Calculations on W$_2$SnSe$_3$S$_2$Te (Cm) with optPBE-vdW yield a mixing enthalpy with respect to Cm W$_2$SnS$_5$Te and Cm W$_2$SnSe$_5$Te of -3.201 meV atom⁻¹.